Computed values

With hybrid DFT (HSE06), we obtain for an interstitial H atom close to the interface between SiO2 and 4H-SiC(11-20) (in 4H-SiC at 1.5 Å from interface 1, charge-dependent bonding: 1 C + 1 Si (+1), 2 Si (-1)) (remark: one site in one model; a metastable level; this method missed its lab check; includes rebonding) a vertical level above valence band of 4H-SiC (charge +1 to 0) of 3.13 eV, a relaxation energy after the vertical transition (charge +1 to 0) of 1.01 eV, a vertical level above valence band of 4H-SiC (charge 0 to +1) of 0.94 eV, a relaxation energy after the vertical transition (charge 0 to +1) of 1.18 eV and a mass-weighted displacement ΔQ between the charge states (+1/0) of 2.7 amu^½ Å.
With hybrid DFT (HSE06), we obtain for an interstitial C atom close to the interface between Al2O3 and 4H-SiC(0001) (0.7 Å into the amorphous Al2O3 from interface 1, the Si face, (0001), of 4H-SiC against Al2O3, bonded to 1 C + 3 Si at charge +2, bonded to 4 Si at charge -2) (remark: one site in one model; a metastable level; includes a wider rearrangement of the stack; the defect moves or rebonds away from this site; not converged with the cell's size; this method missed its lab check; includes rebonding) a vertical level above valence band of 4H-SiC (charge 0 to -1) of 3.42 eV, a relaxation energy after the vertical transition (charge 0 to -1) of 1.33 eV and a mass-weighted displacement ΔQ between the charge states (0/-1) of 19.4 amu^½ Å.